| formula | case | method | remark | σ of the initial-state Ga 1s CLS over atoms [eV] | lowest Ga 1s core-electron binding energy (CEBE) shift from the site average in the initial-state picture [eV] | max. initial-state Ga 1s BE shift (vs. the mean of these Ga atoms) [eV] |
|---|---|---|---|---|---|---|
| reduced-density amorphous InGaZnO4 (ρ = 4.75 g cm⁻³) | 24 Ga atoms, defect-free, melt-quenched sample 1 | r2SCAN meta-GGA | not checked against measurements; a learned potential made the glass | 0.27 | -0.44 | 0.57 |